Simulation summary

Crystal & Space group & Case & Functional & Remark & Result \\
\hline
CdGeNAs & P3m1 & - & PET-OMat-S (machine-learned potential) & - & volume 20.2 Å³ per atom \\
SnO2 & - & nanosheet, in-plane uniaxial ε = -1%, ⊥ shortest lattice translation & DFT (PBE) & - & energy relative to the unstrained cell 1.212 meV/atom; uniaxial stress, positive in tension -1.231 N/m \\
InS & Fm-3m & - & MACE-MPA-0 (machine-learned potential) & - & bulk modulus 53 GPa \\
Zr4BNS2 & P-3m1 & - & DFT (PBEsol) & doubtful & density of states within about 0.2 eV of the Fermi level 0.154 states/eV per atom \\
PtNiAl3 & P3m1 & - & DFT (PBEsol) & - & theoretical band gap 0.00 eV \\
Ti7C3N4 & I4mm & under biaxial strain of +3% in the (001) plane & DFT (PBEsol) & - & volume 10.0 Å³ per atom \\
tetragonal CaWO4 & - & under biaxial strain of -3% in the (001) plane, other dimensions fixed & DFT (PBE) & doubtful & energy relative to the unstrained cell 17.05 meV/atom \\
GaAl2P3 & P3m1 & - & GFN1-xTB (tight binding) & - & volume 21.8 Å³ per atom \\
La3NbO7 & Cmcm & ε_[100] = +2.4%, uniaxial & LDA (VWN) & - & hole mass (harmonic mean over directions) 2.022 m_e \\
Na6CSe & P-6m2 & - & MACE-MPA-0 (machine-learned potential) & - & volume 23.3 Å³ per atom \\
ordered KTa0.5Nb0.5O3 & R3m & under biaxial strain of -1.5% in the (0001) plane & DFT (PBE) & - & energy relative to the unstrained cell 5.684 meV/atom; mean in-plane stress, positive in tension -4.775 GPa \\
ordered Ge0.875Si0.125 & Pmn21 & - & DFT (r2SCAN) & - & lattice constant a 3.976 Å; lattice constant b 13.12 Å; lattice constant c 6.872 Å; density 4.970 g/cm³; mean distance to the nearest neighbour 2.427 Å \\